Q: What does PBEsol + Boltzmann transport give for orthorhombic WPt$_2$ (space group Immm, #71) (remark: the same calculation in r2SCAN missed its lab check)?
A: The phonon-limited electrical resistivity along a at 373 K is 9.79 μΩ·cm, the phonon-limited electrical resistivity along b at 373 K is 22.0 μΩ·cm, the c-axis phonon-limited resistivity at 373 K is 39.1 μΩ·cm and the phonon-limited electrical resistivity at 373 K, averaged over directions is 17.3 μΩ·cm.